Computed values

Task: estimate the ωB97X-D3(BJ) result for the reactant complex of the gas-phase abstraction Ru(CH2CHCHCH2)(PhEt) + Br → Ru(cyclo[C(CH2CH2)CHCHCHCHCH])(CH2CHCHCH2) + HBr (doublet; PhEt: ethylbenzene).
Answer: C–H distance (bond broken in the reaction) 1.10 Å, C–H Mayer BO (bond cleaved in the reaction) 0.97, d(Br–H) for the bond formed by the reaction 3.50 Å and Mayer bond order for the bromine–hydrogen bond established in the course of the reaction 0.00

Task: estimate the CCSD(T)//ωB97X-D3(BJ) result for the gas-phase dissociative ionization e⁻ + ScCl3(SMe2) → ScCl2(SMe2) + Cl⁺ + 2 e⁻ (remark: not checked against measurements).
Answer: thermochemical threshold at 0 K 18.43 eV

Task: estimate the rev-vdW-DF2//r2SCAN+rVV10 result for the reaction HCl(g) → HCl(surface, split or whole) on (0001) face of 4H-SiC with one H on each top Si atom, after adsorbing 6.1 HCl units per nm² (0.98 nm² surface cell) (remark: r2SCAN+rVV10 missed its lab check on metals; a rebuilt layer, which a real surface needn't reach; on the hexagonally stacked one of this polytype's two terraces).
Answer: average reaction energy from zero to this coverage -0.58 eV and average ΔE of reaction over the coverage range from 4.1 per nm² to the present coverage -0.55 eV

Task: estimate the rev-vdW-DF2 result for the reaction Cu(P(CH3)3)(Cp)* → Cu(P(CH3)3)* + (Cp)* on Al-terminated θ-CuAl2(001) precovered with 6.0 C2H5 per nm² (1.83 nm² cell) (remark: this method missed its lab check on clean surfaces' barriers; the saddle has no imaginary mode on a rigid slab; the surface itself rearranges; the layer rearranges into a higher form than its reference, and a lower one may exist; the search may have missed a lower arrangement of the layer; getting through the layer probably has a higher barrier).
Answer: ETS relative to the gas-phase reactant 1.52 eV